DFT results

We ran DFT (r2SCAN) on Cr3Sc2Si4(001) surface (P41212, No. 92) (terminated by half a plane of Sc over Cr and, on the other side, terminated by half a plane of Sc over Si) and found that its γ_avg is 2.06 J m⁻² and its directionally averaged mean tensile surface stress f is 0.6 N/m.

We ran r2SCAN with HSE06 band edges on v_Rb in Pb3Li14Rb2O14 (Immm, No. 71) (remark: further charges may be stable) and found that its no-phonon line energy for electron trapping by the defect in charge state 0 is 2.48 eV, its E_rel (e⁻ capture at q = 0) is 1.05 eV, its average phonon energy ⟨ħω⟩ for electron trapping at a defect of charge 0 is 60 meV, its classical activation energy for non-radiative electron capture by a centre of charge 0 is 0.49 eV, its vertical emission energy for radiative electron capture by the 0 state is 1.44 eV and its emission bandwidth at 300 K for electron capture by a center of charge 0 is 0.65 eV.

We ran r2SCAN with HSE06 band edges on Zr_Hf in ZrHf3O8 (P-1, No. 2) (most favourable growth environment for this defect, position 2i, (x, y, z) = (0.22, 0.21, 0.48)) and found that its formation energy in the 0 charge state with the Fermi level at the valence band maximum is 0.19 eV, its formation energy in the -1 charge state with the Fermi level at the valence band maximum is 5.81 eV and its formation energy in the -2 charge state with the Fermi level at the valence band maximum is 11.59 eV.

When F_Se in SnAl4Se7 (Pc, No. 7) (lattice site 2a (0.37 0.42 0.69), growth environment most favourable for its incorporation) is calculated with r2SCAN+rVV10 with HSE06 band edges (remark: further charges may be stable), the energy of defect formation with the Fermi level at the gap centre is 1.39 eV.

We ran hybrid DFT (HSE06) on v_Sb in Sr3SbBO3 (P63/mmc, No. 194) and found that its charge-state transition level (2+/1+) referenced to the VBM is 0.84 eV, its charge-state transition level (2+/1+) under the CBM is 2.08 eV, its charge-state transition level (1+/0) referenced to the VBM is 2.54 eV, its charge-state transition level (1+/0) under the CBM is 0.38 eV, its charge-state transition level (0/1−) referenced to the VBM is 2.89 eV and its charge-state transition level (0/1−) under the CBM is 0.03 eV.

When a random alloy of AgGaS1.792Se0.208 (I-42d) is calculated with DFT (r2SCAN), the average first-neighbour Ag–S interatomic distance is 2.56 Å, the average first-neighbour Ag–Se interatomic distance is 2.66 Å, the average first-neighbour Ga–S interatomic distance is 2.29 Å and the average first-neighbour Ga–Se interatomic distance is 2.40 Å.

We ran DFT (r2SCAN) on the (010) surface of BaCa2Si3O9 (P-1) (ending in O (out of SiO) over BaO, Si (out of SiO) and O) and found that its offset of occupied surface levels above the VB edge is 0.64 eV, its bulk CBM minus lowest unoccupied surface-state energy is 0.99 eV and its scalar surface stress ½ Tr f (positive if tensile) is 1.3 N/m.

We ran r2SCAN+rVV10 on AlBi2Se2BrCl4(001) surface (P-1, No. 2) (terminated by half a plane of Cl over Al, 2 Cl, half a plane of Cl and Se) and found that its calculated surface gap is 1.47 eV.

We ran r2SCAN+U on the (110) surface plane of hübnerite (WMnO4) (terminated by O over O, from the bulk band edges) and found that its IP is 7.34 eV.

We ran DFT (r2SCAN) on the (001) surface of ScHf3Si4 (Pm) (ending in Sc over Si) and found that its work function is 2.36 eV.

We ran DFT (r2SCAN) on the (001) surface of Ti6C3N2 (C2/m) (ending in half a plane of N over 3 Ti) and found that its surface energy is 2.87 J m⁻².

We ran r2SCAN with HSE06 band edges on v_B in Sr2Sc2B4O11 (P-1, No. 2) (most favourable growth environment for this defect, position 2i, (x, y, z) = (0.15, 0.84, 0.9)) and found that its formation energy in the +3 charge state with the Fermi level at the valence band maximum is 2.28 eV, its formation energy in the +2 charge state with the Fermi level at the valence band maximum is 1.94 eV, its formation energy in the +1 charge state with the Fermi level at the valence band maximum is 2.38 eV, its formation energy in the 0 charge state with the Fermi level at the valence band maximum is 3.74 eV, its formation energy in the -1 charge state with the Fermi level at the valence band maximum is 5.80 eV and its formation energy in the -2 charge state with the Fermi level at the valence band maximum is 8.88 eV.

We ran r2SCAN with HSE06 band edges on Ga_Ag in AlGaAg2S4 (I-4, No. 82) (lattice site 2a (0 0 0), growth environment most favourable for its incorporation) (remark: further charges may be stable) and found that its formation energy in the +2 charge state with the Fermi level at the valence band maximum is -1.36 eV, its formation energy in the +1 charge state with the Fermi level at the valence band maximum is 0.06 eV and its formation energy in the 0 charge state with the Fermi level at the valence band maximum is 1.57 eV.

When In3Pu(110) surface (Pm-3m, No. 221) (terminated by 2 In over PuIn and, on the other side, terminated by PuIn over 2 In) is calculated with DFT (r2SCAN), the γ_avg is 1.00 J m⁻² and the directionally averaged mean tensile surface stress f is 0.4 N/m.

We ran DFT (r2SCAN) on the (110) surface of Cs2PtH6 (Fm-3m) (ending in 2 H over Cs2PtH2) and found that its surface energy is 0.18 J m⁻².

We ran DFT (r2SCAN) on a small electron polaron in NiAs-type BaO (remark: no self-trapped carrier was found) and found that its energy gain upon self-trapping is 0.00 eV.